DFT results

r²SCAN+rVV10 gives the reaction Zn-O + HBr → Zn-Br + H-O of one molecule with one Zn-O bond in InGaZnO4 glass (at one 1.92 Å bond picked for a low transition state, with the attacked Zn bonded to 4 O, and the leaving O to 2 Ga and 1 Zn at angles of 122° and 123° to the bond, in the product) (remark: a learned potential made the glass; other bonds change too; the molecule falls apart with no barrier; the attacked bond doesn't fully break) a d(Zn–O) between the attacked and leaving atoms of 2.26 Å, a r(Zn_attacked–Br_molecule) of 2.39 Å, a d(Br_molecule–H_transferred) of 2.95 Å and a leaving O–transferred H separation of 1.06 Å.